[r2SCAN] Ag₂Au₅Zn₅ (C2/m, no. 12): calculated band gap = 0.00 eV